Computed values

r2SCAN+rVV10 gives the band of the bend of OH bonded to Hf and Si (mixed with the Hf-O stretch of OH bonded to Hf; the lower in wavenumber of 2 such; one mode per cell) at the reacting site after the step O-Hf(C5H5)(OH)2* + H2O → O-Hf(OH)3* + CpH (earlier: HfCp(NMe2)3 binds at O-H and loses NMe2 as HNMe2, then H2O replaces the grafted group's NMe2 with OH, releasing HNMe2 (twice)) on hydroxylated α-cristobalite SiO2(101) (single silanols, 4.9 OH/nm²) (supercell cross-section 1.6 nm²) (remark: not checked against measurements; the product may have lower forms; less sure, as it couples to atoms that were held) an out-of-plane IR intensity per cell of 3.4 km/mol.